{"formula": "the reaction Mo(PhEt)2* + O* → Mo(PhEt)* + cyclo[C(CH2CH3)(O)CHCHCHCHCH]* on Mo(321)", "case": "PhEt: ethylbenzene", "xc": "rev-vdW-DF2", "remark": "close to its periodic image, so may depend on the cell's size; the saddle is only one stage's, and another may be higher; DFT didn't follow the whole path", "Mo-C distance in the transition state (breaking bond) [Å]": 3.71, "C-O distance in the transition state (forming bond) [Å]": 1.46, "magnitude of the transition state's imaginary frequency (rigid slab) [cm-1]": 39, "net Bader charge on the adsorbate in the transition state [e]": -2.01, "zero-point correction to the forward barrier [eV]": 0.02}